Calculated properties

BaNiTe2O8 (#148) (parallel magnetic moments) was studied in HSE06, where its largest local magnetic moment (spin contribution) equals 1.687 μB.
Within HSE06, MnTiBr6 (manganese titanium bromide) (#148) is found to have a largest local magnetic moment (spin contribution) of 4.546 μB.
V2OH2F2 (#15) (+3.6% [010]/[001] shear strain) was studied in r2SCAN+rVV10, where its largest local magnetic moment (spin contribution) equals 1.560 μB, its energy difference ΔE with respect to the unstrained lattice equals 2.986 meV atom⁻¹ and its shear component of the stress tensor equals 2.477 GPa.
SrCuCd2F8 (strontium copper cadmium fluoride) (#65) was studied in HSE06, where its largest local magnetic moment (spin contribution) equals 0.849 μB.
KLiVF6 (potassium lithium vanadium fluoride) (#149) was studied in PBEsol, where its largest local magnetic moment (spin contribution) equals 0.957 μB.
Within rev-vdW-DF2, NiRe2O8 (nickel rhenium oxide) (#147) (magnetic moments in a 120° spiral) is found to have a largest local magnetic moment (spin contribution) of 1.577 μB and a ΔE with respect to the FM-start solution of -0.694 meV per Ni atom.
Within HSE06, Mn2AlGaN (manganese aluminum gallium nitride) (#123) (in the Mn2RuGaN lattice) is found to have a largest local magnetic moment (spin contribution) of 3.569 μB.
Within SCAN, Ni2ZrSnO6 (R3) (spins alternating (0001) planes) is found to have a largest local magnetic moment (spin contribution) of 1.636 μB.
Within HSE06, CuS2O7 (#2) (in the CdS2O7 lattice) is found to have a largest local magnetic moment (spin contribution) of 0.836 μB.
Within HSE06, Sr2UNiO6 (strontium uranium nickel oxide) (#225) is found to have a largest local magnetic moment (spin contribution) of 1.692 μB.
In the lab, ZnFe2O4 (spinel, Fd-3m) shows an ordered moment of 4 μB (for Fe, extrapolated to 0 K). Within HSE06, ZnFe2O4 (zinc iron oxide) (#141) is found to have a largest local magnetic moment (spin contribution) of 4.205 μB.
Mg2MnN3 (magnesium manganese nitride) (#2) was studied in WC, where its largest local magnetic moment (spin contribution) equals 0.938 μB.
Lu2NiO4 (Fmmm) was studied in HSE06, where its largest local magnetic moment (spin contribution) equals 1.627 μB.
Rb3CrO8 (rubidium chromium oxide) (#121) was studied in vdW-DF2, where its largest local magnetic moment (spin contribution) equals 1.113 μB.
SrLaVO4 (Cmmm) was studied in HSE06, where its largest local magnetic moment (spin contribution) equals 1.580 μB.
FeBi2PbO6 (R3) was studied in PBEsol, where its largest local magnetic moment (spin contribution) equals 1.650 μB.
Within MS-PBEl, MnPdP (manganese palladium phosphide) (#59) (parallel magnetic moments) is found to have a largest local magnetic moment (spin contribution) of 2.032 μB.
Within LAK, LiFeI4 (P2/m) (spins ferromagnetic) is found to have a largest local magnetic moment (spin contribution) of 3.818 μB.
Within WC, CsK2MnO4 (cesium potassium manganese oxide) (#121) is found to have a largest local magnetic moment (spin contribution) of 1.574 μB.
Mg2HgMnTe4 (magnesium mercury manganese telluride) (#156) was studied in M08-SO (remark: not the ground state), where its largest local magnetic moment (spin contribution) equals 4.651 μB and its median energy of optical excitations equals 7.117 eV.
BiVF6 (bismuth vanadium fluoride) (#148) was studied in TASK, where its largest local magnetic moment (spin contribution) equals 1.970 μB.
Within WC, NiMoF6 (R-3) is found to have a largest local magnetic moment (spin contribution) of 1.572 μB.
NiCo2HfO6 (nickel cobalt hafnium oxide) (#146) (+2.4% biaxial (0001) strain at constant perpendicular cell length) was studied in HSE06, where its largest local magnetic moment (spin contribution) equals 1.732 μB.
Mg2ZnCoF8 (magnesium zinc cobalt fluoride) (#2) was studied in r2SCAN, where its largest local magnetic moment (spin contribution) equals 2.767 μB.
PbMnWO6 (lead manganese tungsten oxide) (#149) (in the BaMnWO6 lattice) was studied in WC, where its largest local magnetic moment (spin contribution) equals 2.686 μB.
Within LC-ωPBE, MnAl2TiO6 (manganese aluminum titanium oxide) (#146) ((0001)-plane biaxial strain: +1%) (remark: not the ground state) is found to have a largest local magnetic moment (spin contribution) of 4.330 μB.
Within PBEsol+SOC, BaPbMnO4 (barium lead manganese oxide) (#107) is found to have a largest local magnetic moment (spin contribution) of 2.538 μB and a maximum on-site orbital magnetic moment (absolute value) of 0.025 μB.
HfZrVS6 (hafnium zirconium vanadium sulfide) (#156) was studied in LDA, where its largest local magnetic moment (spin contribution) equals 1.043 μB.
H4MnO2F2 (#12) (in the H4CuO2F2 lattice) was studied in r2SCAN+rVV10, where its largest local magnetic moment (spin contribution) equals 4.578 μB and its median energy of optical excitations equals 14.44 eV.
Within r2SCAN+SOC, NdScSb (neodymium scandium antimonide) (#139) is found to have a largest local magnetic moment (spin contribution) of 3.172 μB and a maximum on-site orbital magnetic moment (absolute value) of 0.592 μB.
BaLaNiAsO6 (#8) was studied in HSE06, where its largest local magnetic moment (spin contribution) equals 1.731 μB.
CoCrRhSe4 (cobalt chromium rhodium selenide) (#8) (parallel magnetic moments) was studied in MS-B86bl, where its largest local magnetic moment (spin contribution) equals 2.761 μB.